First-principles data

We ran DFT-r2SCAN on YSnSbO₆ (#33) and found that its volume per atom is 12.3 Å^3/atom.

We ran r2SCAN+rVV10 on the (0001) surface of gallium aluminum sulfide GaAlS₃ (#166) and found that its ionisation energy I at the semilocal level is 7.50 eV and its E_vac − E_CBM (semilocal DFT) is 5.43 eV.

When TlBi(PO₄)₂ (#119) is calculated with DFT-r2SCAN, the ΔEf is -1.88 eV atom⁻¹.

When the Hf-Ir-Pt compound Hf₂IrPt₅ (#189) is calculated with DFT-r2SCAN, the density is 19.83 g/cm^3, the energy relative to the most stable decomposition products is 64 meV atom⁻¹, the cohesive energy of the solid is 7.07 eV atom⁻¹ and the total DOS at the Fermi energy is 0.62 per eV per atom.

We ran our DFT code (PBEsol) on 20-nm-thick silicon with 4×10²⁰ As atoms/cm³ on a wafer with 1×10¹⁸ Ga atoms/cm³ following heat treatment at 1250 °C for 0.02 s and found that its junction shift due to drive-in is 4.35 nm, its Rs is 281 Ω/sq, its profile slope at xj is 0.562 nm/decade and its surface concentration of electrically active dopant is 22.2 10¹⁹ cm⁻³.

We ran DFT-r2SCAN on the lithium thorium nitride Li₂ThN₂ (#164) and found that its bulk elastic modulus is 120 GPa.

When MgWO3 (P-1) is calculated with DFT-r2SCAN, the density is 7.97 g/cm^3, the energy relative to the most stable decomposition products is 125 meV atom⁻¹ and the cohesive energy of the solid is 6.03 eV atom⁻¹.

We ran DFT-r2SCAN on the potassium sodium magnesium hydride K₂Na₂Mg₃H₁₀ (#139) and found that its ΔEf is -0.30 eV atom⁻¹.

When scandium orthoaluminate (#194) is calculated with DFT-r2SCAN, the calculated Eg is 4.58 eV.

When GdPdSb (P63mc) is calculated with DFT-r2SCAN (remark: the magnetic order is undecided), the largest atomic magnetic moment is 7.07 μ_B, the saturation magnetization is 0.00 T, the magnitude of the spin polarization at the Fermi level is 0.0 % and the energy by which FM order is favored over the best competing order is -3 meV per magnetic atom.

When a 4H-SiC crystal grown at 1700 °C (anion share 1) with Al incorporated at 10^18.5 cm⁻³ is calculated with VASP (PBEsol with hybrid band edges), the common logarithm of the number of holes per cubic centimeter is 16.24, the decimal logarithm of the compensation charge density in cm⁻³ is 14.21, the log₁₀ of the solubility C_sol in cm⁻³ is 19.64 and the supersaturation of the dopant is -0.797 eV.

When Ta-segregated (10-12) TB in Ru is calculated with our DFT code (PBE), the interface separation work (W_sep) is 5.59 J/m^2, the embrittling potency of the solute is -0.234 eV per solute, the E_seg (weakest-bound solute) is -0.784 eV and the excess volume per GB area ΔV/A is 0.529 Å.

When La2Ni3 (P-3m1) is calculated with DFT-PBE, the density is 6.49 g/cm^3, the energy relative to the most stable decomposition products is 88 meV atom⁻¹, the cohesive energy of the solid is 4.79 eV atom⁻¹ and the total DOS at the Fermi energy is 0.93 per eV per atom.

We ran DFT-PBE on the Ba-Al compound Ba₃Al₈ (#139) and found that its density is 3.55 g/cm^3, its energy relative to the most stable decomposition products is 1 meV atom⁻¹, its cohesive energy of the solid is 3.26 eV atom⁻¹ and its total DOS at the Fermi energy is 0.29 per eV per atom.

When the (100) surface of LaAu (Pnma) is calculated with DFT-PBE, the work function Φ is 3.65 eV.

We ran r2SCAN+rVV10 on sodium yttrium chloride (#148) and found that its ΔEf is -2.36 eV atom⁻¹.